DFT results

AsBiInLa (space group P2_1/m, No. 11) by r²SCAN+rVV10 => volume per atom 28.1 Å³/atom
LaGdFe2O6 (space group Pm) by r2SCAN => volume per atom 12.4 Å³/atom
Ba3LaO4 (space group C2/m, No. 12) by r2SCAN => volume per atom 19.9 Å³/atom
BiIr2Y5 (space group I4/mcm, No. 140) by r2SCAN => volume per atom 26.0 Å³/atom
CsLiBe2I4Cl2 (space group P1) by r²SCAN+rVV10 => volume per atom 32.5 Å³/atom
Cu3Ga (space group Pm-3m, No. 221) by r2SCAN => volume per atom 12.1 Å³/atom
MnN5SrTh2 (space group I4/mcm, No. 140) by r2SCAN => volume per atom 14.6 Å³/atom
Bi2CaSn (space group I-42d, No. 122) by r2SCAN => volume per atom 40.9 Å³/atom
Ta2W3Si10 (space group Cccm) by r2SCAN => volume per atom 13.8 Å³/atom
KMo2O4 (space group P-1) by HSE06 => volume per atom 13.7 Å³/atom
CsGaP2 (space group P2_1/c, No. 14) by r2SCAN => volume per atom 27.8 Å³/atom
Li4N7Zr5 (space group P-3m1, No. 164) by r2SCAN => volume per atom 10.8 Å³/atom
Ti2NbVW2Zn (space group I4mm) by r2SCAN => volume per atom 15.7 Å³/atom
Sc2O2Te (space group P-3m1) by r2SCAN => volume per atom 15.9 Å³/atom
Cs2SnTe4Zn (space group I-42m, No. 121) by r²SCAN+rVV10 => volume per atom 37.5 Å³/atom
MoO6W (space group R3, No. 146) by r²SCAN+U => volume per atom 13.4 Å³/atom